[r2SCAN on HSE06 geometries] Si (silicon), Au_Si–Ga_Si, charge +1, spin 1/2, about Cs symmetry, nucleus: Si with 3 Si at 2.34 to 2.36 Å and 1 Au at 2.42 Å, with the most spin: net spin on the atom (in its Voronoi cell) = 0.203 electrons
[LDA] Sc,V-codoped polar orthorhombic ZrO2 (Pca2₁) with 3.12% Sc and 3.12% V on the cation sites, stress-free, one quasi-random Zr30ScVO64 cell, uniform polarization reversal through the tetragonal structure (remark: not checked against measurements): energy of the reversed state relative to the start, with the dopants left in place = -0.3 meV per formula unit, spontaneous polarization (half the charge switched along c) = 52.8 μC/cm²
[a mean-field microkinetic model on optB88-vdW//rev-vdW-DF2 (worse than guessing on published processes)] CoSi2 thermal ALD (Co(acac)2 → SiH3N(CH3)2) on Co/Si-terminated CoSi2(110), doses: 10 Pa for 2 s then 100 Pa for 10 s, with 5 s purges, acac: acetylacetonate (remark: this model missed its lab check; the model has no sink for the precursor's carbon, so any that stays limits growth; saturation is unsure, as dense layers rebuild the surface; no growth of CoSi2, with solid C favoured; that may be false, as this functional puts deposition too far uphill; not yet steady): net Co growth per cycle (100 °C) = 0.00 atoms/nm², net Si growth per cycle (100 °C) = 0.00 atoms/nm²
[DD-PBE0 on HSE06 geometries] monoclinic HfO2 (P21/c), Sr on Hf's site next to a vacancy of O, charge +1, spin 1/2, on the O site with 3 Hf at a mean 2.08 Å, about C1 symmetry, nucleus: Hf with 7 O at 2.04 to 2.26 Å, 2.21 Å from the atom with the most spin (remark: this charge is never the stable one; the isotropic part lacks core polarization): isotropic ¹⁷⁷Hf hyperfine coupling a = -12.6 MHz, axial ¹⁷⁷Hf hyperfine coupling b (A∥ = a + 2b) = 0.35 MHz